formula & symmetry & case & theory & result \\
\hline
orthorhombic MnSe & Cmcm & on the lattice of TiSe & DFT-r2SCAN & mean distance to the nearest neighbour 2.603 Å; mean distance from the Mn site to its 8 nearest neighbours 2.764 Å \\
CuBS2 & P21 & +1.5% uniaxial strain along [001], other dimensions held & DFT-HSE06 & mean distance to the nearest neighbour 1.928 Å; shortest distance from Cu to its first shell of neighbours 2.304 Å; longest distance from Cu to its first shell of neighbours 2.841 Å \\
orthorhombic Tl$_{2}$FeSe$_{2}$ & Ibam & on the lattice of K2FeSe2 & DFT-r2SCAN & mean distance to the nearest neighbour 2.802 Å; mean distance from the Tl site to its 10 nearest neighbours 3.515 Å \\
monoclinic SrIn$_{4}$As$_{2}$ & C2/m & on the lattice of BaIn4As2 & DFT-r2SCAN & mean distance to the nearest neighbour 2.912 Å; mean distance from the Sr site to its 14 nearest neighbours 3.654 Å \\